Computed values

Formula; System; Method; Remark; Thermodynamic threshold (T = 0 K) [eV]
the gas-phase dissociative ionization e⁻ + AsCl2(NCO) → AsCl(NCO) + Cl⁺ + 2 e⁻; -; ωB97M-V//ωB97X-D3(BJ); not checked against measurements; 16.17
gas-phase dissociative ionization e⁻ + SbH2(vinyl) → SbH(vinyl)⁺ + H + 2 e⁻; -; PBE0-D3(BJ)//ωB97X-D3(BJ); not checked against measurements; 10.43
gas-phase dissociative ionization e⁻ + n-C6H14 → CH3CH2CH2CH2CH2⁺ (rearranged) + CH3 + 2 e⁻; parent molecule: hexane; ωB97M-V//ωB97X-D3(BJ); -; 10.62
the gas-phase dissociative electron attachment e⁻ + BrF3 → BrF2⁻ + F; -; PBE0-D3(BJ)//ωB97X-D3(BJ); not checked against measurements; -2.13
gas-phase dissociative electron attachment e⁻ + LaCl3(NHMe2) → LaCl2(NHMe2)⁻ + Cl; -; r²SCAN-D4//ωB97X-D3(BJ); not checked against measurements; 4.89
gas-phase DEA pathway of AgCl(N₂) with AgCl⁻ as the ionic fragment and N₂ as the neutral fragment; -; B2GP-PLYP-D3(BJ)//ωB97X-D3(BJ); not checked against measurements; -0.96
the gas-phase dissociative ionization e⁻ + GeF2Br2 → GeF2Br⁺ + Br + 2 e⁻; -; CCSD(T)//ωB97X-D3(BJ); not checked against measurements; 12.43
electron-impact cracking of CBrI₂ gas to CI₂⁺ + Br + 2e⁻; -; PBE0-D3(BJ)//ωB97X-D3(BJ); not checked against measurements; 10.67
gas-phase dissociative ionization e⁻ + MoCl3(NEt2) → MoCl2(NEt2) + Cl⁺ + 2 e⁻; -; B2GP-PLYP-D3(BJ)//ωB97X-D3(BJ); not checked against measurements; 16.42
the gas-phase dissociative ionization e⁻ + Se(CF3)Cl → SeCl + CF3⁺ + 2 e⁻; -; CCSD(T)//ωB97X-D3(BJ); not checked against measurements; 11.56
the gas-phase dissociative ionization e⁻ + BH2(NMe3) → BH2 + NMe3⁺ + 2 e⁻; -; CCSD(T)//ωB97X-D3(BJ); not checked against measurements; 9.54
gas-phase dissociative ionization e⁻ + GaF3(SMe2) → GaF2(SMe2)⁺ + F + 2 e⁻; -; PBE0-D3(BJ)//ωB97X-D3(BJ); not checked against measurements; 12.19